Calculated properties

Compound	Space group	System	Functional	Remark	Result
ScO	Fm-3m	(100) surface	r2SCAN	on (100), next to Sc	kinetic barrier to dissociation of surface-bound NH$_{3}$ with the r2SCAN meta-GGA 0.66 eV; r²SCAN co-adsorption energy of adjacent NH$_{3}$ fragments -2.69 eV; E$_{TS}$ for NH$_{3}$ dissociation in r2SCAN -0.557 eV
Pr$_{4}$SbTe$_{3}$	I4/mmm, tetragonal	(100) face	r2SCAN	on (100), N next to Pr, H to Pr and Sb	kinetic barrier to dissociation of surface-bound NH$_{3}$ with the r2SCAN meta-GGA 1.74 eV; E$_{a}$(NH$_{3}$(g) dissociative adsorption, r2SCAN) 0.85 eV; E$_{TS}$ for NH$_{3}$ dissociation in r2SCAN 0.855 eV
Sc5TiN6	C2/m	(131) surface	r2SCAN	on (131), N next to Sc, H to N and Sc	kinetic barrier to dissociation of surface-bound NH$_{3}$ with the r2SCAN meta-GGA 0.60 eV; E$_{TS}$ for NH$_{3}$ dissociation in r2SCAN -0.062 eV
Tb$_{4}$GaS$_{3}$	Pm$\bar{3}$m, cubic	(100) face	r2SCAN	on the Tb2GaS side of (100), N next to Tb, H to Ga and Tb	kinetic barrier to dissociation of surface-bound NH$_{3}$ with the r2SCAN meta-GGA 1.09 eV; E$_{a}$(NH$_{3}$(g) dissociative adsorption, r2SCAN) 0.22 eV; r²SCAN co-adsorption energy of adjacent NH$_{3}$ fragments -0.54 eV; E$_{TS}$ for NH$_{3}$ dissociation in r2SCAN 0.222 eV
Ti$_{7}$MoN$_{8}$	Fm$\bar{3}$m, cubic	(100) face	r2SCAN	on the Ti3MoN4 side of (100), N next to Mo, H to Mo and N	kinetic barrier to dissociation of surface-bound NH$_{3}$ with the r2SCAN meta-GGA 0.93 eV; E$_{TS}$ for NH$_{3}$ dissociation in r2SCAN -0.071 eV
NaZr$_{3}$N$_{4}$	R$\bar{3}$m, rhombohedral	(0001) face	r2SCAN	on (0001), N next to Na, H to N and Na	kinetic barrier to dissociation of surface-bound NH$_{3}$ with the r2SCAN meta-GGA 0.38 eV; E$_{TS}$ for NH$_{3}$ dissociation in r2SCAN -0.405 eV
Ta$_{4}$Ni$_{2}$C	Fd$\bar{3}$m, cubic	(111) face	r2SCAN	on the TaNi side of (111), N next to Ta, H to Ni and Ta	kinetic barrier to dissociation of surface-bound NH$_{3}$ with the r2SCAN meta-GGA 0.82 eV; r²SCAN co-adsorption energy of adjacent NH$_{3}$ fragments -2.46 eV; E$_{TS}$ for NH$_{3}$ dissociation in r2SCAN -0.765 eV
Ti4TaC4	I4/m	(001) surface	r2SCAN	on (001), N next to Ta, H to C and Ta	kinetic barrier to dissociation of surface-bound NH$_{3}$ with the r2SCAN meta-GGA 0.90 eV; E$_{TS}$ for NH$_{3}$ dissociation in r2SCAN -0.161 eV